tetragonal Cu4ZnGe2 (P4/mmm, tetragonal)
functional: vdW-DF3-opt2
density of states within about 0.2 eV of the Fermi energy: 0.255 states/eV per atom

Lu2Ga (I4/mmm), on the lattice of Y2Ga
functional: optPBE-vdW
density of states within about 0.2 eV of the Fermi energy: 0.865 states/eV per atom
average vF: 3.266 10⁵ m/s

tetragonal Zr2NbPd (P4/mmm, tetragonal)
functional: HSE06 hybrid DFT
density of states within about 0.2 eV of the Fermi energy: 0.650 states/eV per atom
average vF: 4.727 10⁵ m/s

tetragonal TaPt8 (I4/mmm, tetragonal)
functional: HSE06 hybrid DFT
density of states within about 0.2 eV of the Fermi energy: 0.652 states/eV per atom

cubic KBaHf2O6 (Fm-3m, cubic)
functional: HSE06 hybrid DFT
density of states within about 0.2 eV of the Fermi energy: 0.516 states/eV per atom

orthorhombic IrAl7 (Cmmm, orthorhombic)
functional: DFT (PBEsol)
density of states within about 0.2 eV of the Fermi energy: 0.322 states/eV per atom
Voigt–Reuss–Hill shear modulus: 47.77 GPa
Young's modulus (Voigt–Reuss–Hill average): 126.6 GPa
Poisson's ratio (Voigt–Reuss–Hill average): 0.325
polycrystalline longitudinal elastic wave velocity vl: 5.927 km/s
polycrystalline transverse sound velocity: 3.019 km/s

tetragonal BaZnGa3 (I-4m2, tetragonal)
functional: r2SCAN+D4+SOC
density of states within about 0.2 eV of the Fermi energy: 0.329 states/eV per atom

cubic perovskite BaNbO3 (Pm-3m, cubic)
functional: SCAN
density of states within about 0.2 eV of the Fermi energy: 0.252 states/eV per atom

tetragonal Ge5C (I-4m2, tetragonal)
functional: DFT (PBEsol)
density of states within about 0.2 eV of the Fermi energy: 0.114 states/eV per atom
directionally averaged bare plasma frequency: 1.771 eV
unscreened plasma energy in the basal plane: 1.846 eV
free-carrier plasma energy in the c direction: 1.612 eV
⟨ρλ⟩ (orientational average): 73.81 10⁻¹⁶ Ω m²
resistivity–mean free path product in the basal plane: 69.17 10⁻¹⁶ Ω m²

tetragonal VRu2Zn (P4/mmm, tetragonal), 4 GPa
functional: HSE06 hybrid DFT
density of states within about 0.2 eV of the Fermi energy: 0.456 states/eV per atom
average vF: 4.790 10⁵ m/s

D019 Ni3Sn, -1.2% [1-100] uniaxial strain
functional: HSEsol+SOC
density of states within about 0.2 eV of the Fermi energy: 0.307 states/eV per atom
ΔE vs. the undeformed cell: 1.335 meV/atom
uniaxial normal stress (compression negative): -2.988 GPa

TaCuSi2 (P4/nmm)
functional: DFT-LDA
density of states within about 0.2 eV of the Fermi energy: 0.195 states/eV per atom

monoclinic ordered CaGe2As0.5P1.5 (Pm, monoclinic), under +4.5% shear between [010] and [001]
functional: HSE06 hybrid DFT
density of states within about 0.2 eV of the Fermi energy: 0.050 states/eV per atom

trigonal Hf3MoC2Si2 (P3m1, trigonal)
functional: DFT (PBEsol)
density of states within about 0.2 eV of the Fermi energy: 0.330 states/eV per atom
Voigt–Reuss–Hill shear modulus: 120.6 GPa
Young's modulus (Voigt–Reuss–Hill average): 298.6 GPa
c11: 310.6 GPa
c12: 111.1 GPa
c13: 134.5 GPa

orthorhombic LaPd2Pt2Ag (Imm2, orthorhombic), cell parameters taken from SrPd2Pt2Ag
functional: vdW-DF-cx+U
density of states within about 0.2 eV of the Fermi energy: 0.752 states/eV per atom

monoclinic Be2Pb2BiSb3 (C2, monoclinic)
functional: DFT (PBEsol)
density of states within about 0.2 eV of the Fermi energy: 0.165 states/eV per atom

tetragonal TaF4 (I4/mmm, tetragonal), (001) biaxial strain, ε = -3%
functional: DFT-LDA
density of states within about 0.2 eV of the Fermi energy: 0.504 states/eV per atom
ΔE vs. the undeformed cell: 33.70 meV/atom
mean biaxial stress (tension positive): -15.21 GPa

orthorhombic CdCuSb2 (Amm2, orthorhombic)
functional: r2SCAN+SOC
density of states within about 0.2 eV of the Fermi energy: 0.324 states/eV per atom
average vF: 9.990 10⁵ m/s

Ti4TaIr3 (I4/mmm)
functional: DFT (PBEsol)
density of states within about 0.2 eV of the Fermi energy: 0.476 states/eV per atom
Voigt–Reuss–Hill shear modulus: 80.34 GPa
Young's modulus (Voigt–Reuss–Hill average): 215.5 GPa
c11: 346.7 GPa
c12: 166.2 GPa
c13: 162.4 GPa

tetragonal YZrInGa (P4mm, tetragonal)
functional: optB88-vdW
density of states within about 0.2 eV of the Fermi energy: 0.926 states/eV per atom

tetragonal SrNiGa3 (I4mm, tetragonal)
functional: SCAN
density of states within about 0.2 eV of the Fermi energy: 0.467 states/eV per atom

orthorhombic Ti2O (Pnnm, orthorhombic), cell parameters taken from Zr2O
functional: optB86b-vdW
density of states within about 0.2 eV of the Fermi energy: 0.664 states/eV per atom

monoclinic Pd5Ge (C2/m, monoclinic)
functional: HISS
density of states within about 0.2 eV of the Fermi energy: 0.317 states/eV per atom

PdAuAgIn (Pmmm)
functional: WC
density of states within about 0.2 eV of the Fermi energy: 0.409 states/eV per atom
average vF: 7.593 10⁵ m/s

WAg8 (I4/mmm)
functional: DFT (PBEsol)
density of states within about 0.2 eV of the Fermi energy: 0.493 states/eV per atom

cubic RuPdP (F-43m, cubic)
functional: SOGGA
density of states within about 0.2 eV of the Fermi energy: 0.379 states/eV per atom
average vF: 7.410 10⁵ m/s
Voigt–Reuss–Hill shear modulus: 97.34 GPa
Young's modulus (Voigt–Reuss–Hill average): 258.0 GPa
c11: 483.9 GPa
c12: 127.0 GPa

tetragonal Fe4Co5 (I4/mmm, tetragonal)
functional: HSE06 hybrid DFT
remark: doubtful: it relaxed to a cell whose proportions differ from the given one's by over 8%
density of states within about 0.2 eV of the Fermi energy: 0.267 states/eV per atom
electron spin polarization in an energy window around EF: -15.76 %
largest local magnetic moment (spin contribution): 3.246 μ_B

orthorhombic Mo3Ru4Al (Cmmm, orthorhombic), cell parameters taken from Ta3Ru4Al
functional: r2SCAN meta-GGA
density of states within about 0.2 eV of the Fermi energy: 0.976 states/eV per atom

tetragonal FeNiZn2 (P4/mmm, tetragonal)
functional: r2SCAN meta-GGA
density of states within about 0.2 eV of the Fermi energy: 0.428 states/eV per atom
average vF: 4.933 10⁵ m/s
electron spin polarization in an energy window around EF: -33.17 %
largest local magnetic moment (spin contribution): 2.825 μ_B

cubic CuCoZnGa (F-43m, cubic)
functional: AM05
density of states within about 0.2 eV of the Fermi energy: 0.603 states/eV per atom
average vF: 5.015 10⁵ m/s
electron spin polarization in an energy window around EF: -8.32 %
largest local magnetic moment (spin contribution): 0.200 μ_B

orthorhombic LuPt (Cmcm, orthorhombic)
functional: WC
density of states within about 0.2 eV of the Fermi energy: 0.625 states/eV per atom
average vF: 5.090 10⁵ m/s

orthorhombic ordered Ba0.5Ca0.5 (Cmmm, orthorhombic)
functional: DFT-LDA
density of states within about 0.2 eV of the Fermi energy: 1.178 states/eV per atom
average vF: 3.311 10⁵ m/s